At the DFT (r2SCAN) level, a silicon-for-aluminum substitution (Si(Al)) (site 1 of 3) in Ca₂IrPt₃Al₄ in #21 (1/12 substitution) shows a substitution energy of 0.36 eV.
According to PET-OMat-S (machine-learned potential), a hafnium-for-zirconium substitution (Hf(Zr)) in Zr₂SbP in #194 (1/16 substitution) has a substitution energy of 0.32 eV.
According to hybrid DFT (HSE06), an arsenic-for-aluminum substitution (As(Al)) (site 1 of 2) in D022 titanium trialuminide (1/27 substitution) (remark: doubtful: it includes the strain energy of another functional's geometry) has a substitution energy of -0.37 eV.
At the hybrid DFT (HSE06) level, an indium-for-scandium substitution (In(Sc)) in RbScGeBr₆ in #149 (1/6 substitution) (remark: doubtful: it includes the strain energy of another functional's geometry) shows a substitution energy of 4.04 eV.
According to DFT (PBEsol), Cr substituting for Ti in rock-salt TiC in Fm-3m (1 in 16) has a substitution energy of 2.20 eV.
According to optB86b-vdW, an iridium-for-aluminum substitution (Ir(Al)) in Ti₂AlC MAX phase (1/8 substitution) (remark: doubtful: it includes the strain energy of another functional's geometry) has a substitution energy of 0.57 eV.
At the DFT (PBEsol) level, a cadmium-for-gold substitution (Cd(Au)) in Co₂AuSi₄ in #166 (1/4 substitution) shows a substitution energy of 0.44 eV.
At the AM05 level, Ga substituting for Zn in Sc3ZnAl2 in P4/mmm (1 in 4) (remark: doubtful: it includes the strain energy of another functional's geometry) shows a substitution energy of -0.54 eV.
At the rMS-RPBEl level, an antimony-for-nickel substitution (Sb(Ni)) (site 1 of 2) in kagome-staircase nickel orthovanadate (1/6 substitution) (remark: doubtful: it includes the strain energy of another functional's geometry) shows a substitution energy of 2.31 eV.
At the hybrid DFT (HSE06) level, a copper-for-tantalum substitution (Cu(Ta)) in B-tantalum(V) oxide (1/12 substitution) (remark: doubtful: it includes the strain energy of another functional's geometry) shows a substitution energy of 14.82 eV.
According to DFT (r2SCAN), Ta substituting for Mo in Zn2Mo3O8 in P63mc (1 in 6) (remark: doubtful: it includes the strain energy of another functional's geometry) has a substitution energy of -1.70 eV.
According to DFT (PBEsol), a phosphorus-for-selenium substitution (P(Se)) (next to 6 Pb) in Pb₃SnS₂Se₂ in #25 (1/8 substitution) has a substitution energy of 1.58 eV.
According to DFT (r2SCAN), Co substituting for Al in Y3AlO6 in Cmc21 (1 in 4) has a substitution energy of 5.44 eV.
At the DFT (PBEsol) level, Sb substituting for Sn in PdAu6Sn in P-6m2 (1 in 6) shows a substitution energy of 0.48 eV.
According to DFT-LDA, a tin-for-phosphorus substitution (Sn(P)) (next to 1 Al and 3 In) in In₃AlP₂Sb₂ in #6 (1/8 substitution) (remark: doubtful: it includes the strain energy of another functional's geometry) has a substitution energy of 1.27 eV.
At the PET-OMat-S (machine-learned potential) level, W substituting for Mo (next to 2 Mo and 6 Ta) in Ta3Mo5 in P4/mmm (1 in 20) shows a substitution energy of 0.12 eV.